Calculated properties

crystal, space group, theory, result
monoclinic Ti2RbCl7, P21/m, hybrid DFT (HSE06), calculated Eg 2.77 eV
Rb3VOF5, I4mm, r2SCAN+U shifted to the HSE06 gap, refractive index n (λ → ∞) 1.51; ε_inf 2.28; refractive index at 589 nm 1.52; Δn (long-wavelength limit) 0.127; birefringence Δn at 589 nm 0.138; Abbe number Vd 59